Simulation summary

crystal & space group & system & method & remark & result \\
\hline
amorphous In-Ga-Zn oxide (In:Ga:Zn = 3:2:1) & - & O atom (bonded to 3 In and 1 Zn; 2.88 Å from the defect) at interstitial H (charge +1; as a hydroxyl; nearest metals In at 2.5 Å, In at 2.5 Å, In at 2.6 Å, In at 3.1 Å and Ga at 3.3 Å) & LAK on r2SCAN geometries & such values missed their lab check; a learned potential made the glass & nuclear quadrupole coupling constant C_Q of ¹⁷O -1.19 MHz \\
CoCp(CO)2 adsorbed on hydroxylated wurtzite ZnO(0001), with 5.6 bridging OH per nm² & - & undissociated, 0.92 molecules/nm² & ωB97M-V//r2SCAN+rVV10 & not checked against measurements; the slab has an unscreened polarization field; a bond of the surface opens & ΔE$_{ads}$ (negative means binding) -1.56 eV \\
reaction Ir(EtCp)(chd)* + O* → Ir(cyclo[C(CHCH3)CHCHCHCH])(chd)* + OH* on Ir(111) & - & chd: 1,3-cyclohexadiene & harmonic transition-state theory on r2SCAN+rVV10//rev-vdW-DF2 & the same calculation in rev-vdW-DF2 missed its lab check on barriers; an adsorbate's ring lies on the surface, and has nearly left its metal & log10 of the site-normalized backward rate constant in s⁻¹ at unit coverages, 300 °C -24.0 \\
hexagonal La2O3 & P-3m1 & Zr on La's site next to interstitial O, charge +2, spin 1/2, about C1 symmetry, nucleus: O with 4 La at 2.36 to 2.45 Å, 3.78 Å from the atom with the most spin & DFT-HSE06 & - & p-orbital spin population in the atom's PAW sphere 0.019 electrons \\
HfO$_{2}$ in the tetragonal P42/nmc phase with 12.5% yttrium and 6.25% molybdenum substitution on the cation sublattice & - & zero pressure, one Hf$_{26}$Y$_{4}$Mo$_{2}$O$_{64}$ SQS & DFT (LDA) & not checked against measurements; the tetragonal cell is distorted, and is tetragonal only on average & average ion-clamped dielectric constant ε$_{∞}$ 5.30 \\
wurtzite aluminum nitride & - & Cr incorporated on the Al sublattice, total magnetization (μB): 3 for q = 0, 4 for q = -1 & DFT-HSE06 & such values missed their lab check & Franck–Condon energy E$_{FC}$ in final charge state 0, from the ground-state geometry of initial charge state -1 0.81 eV; HR factor, q = 0, starting at the q = -1 geometry 10; ħω_eff, charge state q = 0, along the 0/-1 configuration coordinate 72 meV; Franck–Condon energy E$_{FC}$ in final charge state -1, from the ground-state geometry of initial charge state 0 0.81 eV; HR factor, q = -1, starting at the q = 0 geometry 11; ħω_eff, charge state q = -1, along the 0/-1 configuration coordinate 67 meV \\
initially bare cubic TaN(100), then modified (N replaced by 3 Cl: 2.6 per nm²) & - & recoil ejection of Cl from the surface, PKA: outermost Cl with 1 Cl–Ta bond to the surface, E$_{PKA}$ = 4.493 eV, direction: outward normal, cell: 0.77 nm², temperature: 0 K, one trajectory & r2SCAN molecular dynamics & - & ΔE$_{pot}$ at 10.61 fs 0.90 eV; ΔE$_{pot}$ at 23.95 fs 2.11 eV; ΔE$_{pot}$ at 40.26 fs 2.94 eV; ΔE$_{pot}$ at 59.91 fs 3.42 eV; ΔE$_{pot}$ at 82.36 fs 3.51 eV \\
SiH$_{3}$CH$_{3}$(ads) on Mo$_{3}$Si(110) (Si-term., 3.7 N(CH$_{3}$)$_{2}$/nm² preadsorbed) & - & 1.35 nm² surface supercell & rev-vdW-DF2 & the layer rearranges into a higher form than its reference, and a lower one may exist; the search may have missed a lower arrangement of the layer & Bader charge on the adsorbate (net) -0.38 e; ΔΦ$_{ads}$ 0.33 eV; top harmonic vibrational frequency of the adsorbed species 3045 1/cm \\
Ta5N6 & P63/mcm & Ga on N's site & PBEsol on r2SCAN geometries & not checked against measurements & heat of solution of gallium (references: bulk Ga, N$_{2}$) 4.54 eV \\
a-GeS$_{2}$ & - & reaction Ge-S + H2S → Ge-SH + H-S of one molecule with one Ge-S bond, one bond chosen for product stability, 2.42 Å long, coordination 2 S at the attacked Ge and 2 Ge at the leaving S, angle at that S 89° & r2SCAN on r2SCAN+rVV10 geometries & barely checked against measurements; a learned potential made the glass; probably about 0.2 eV too low, to judge by coupled cluster on molecules; leaves out any barrier to the bond's final parting & TS energy (relative to the isolated molecule and bare glass) 1.15 eV; E$_{TS}$ − E(lowest state of the molecule beside the bond) 0.45 eV \\
(110) superlattice composed of the perovskites SrTiO$_{3}$ and SrHfO$_{3}$ & - & (1/3) cation-plane superlattice, fully relaxed to zero stress, SG P21, pseudocubic setting a ≤ b, single-domain, 0 K, constant strain & DFT-PBEsol & not checked against measurements; the cell is polar, so this may be a frozen ferroelectric's response; omits the quantum motion that keeps real SrTiO3 non-polar & minimum principal static relative permittivity 28.8; intermediate principal component of the diagonalized static dielectric tensor 35.9; static relative permittivity ε$_{r}$ (maximum principal value) 40.7 \\
single Ir adatom at a square-microfacet (A-type) step on the Pt(111) surface & - & - & transition-state theory on RPBE with PBEsol's prefactor & the same calculation in r2SCAN+rVV10 missed its lab check on barriers; functionals disagree on its spin & jump rate per path parallel to the step at its foot, 25 °C 9.7e-05 s⁻¹; jump rate per path parallel to the step at its foot, 100 °C 0.21 s⁻¹; jump rate per path parallel to the step at its foot, 250 °C 1300 s⁻¹; jump rate per path parallel to the step at its foot, 400 °C 160000 s⁻¹ \\